Calculated properties

We ran SCAN+rVV10 on Ca4PCl5 (space group C2/m) (-2% uniaxial strain along [100]) and found that its computed band gap E_g is 2.26 eV.

When Be3Zn2Se5 (space group R3m) (on the lattice of Be3Zn2S5) is calculated with r2SCAN, the computed band gap E_g is 2.06 eV.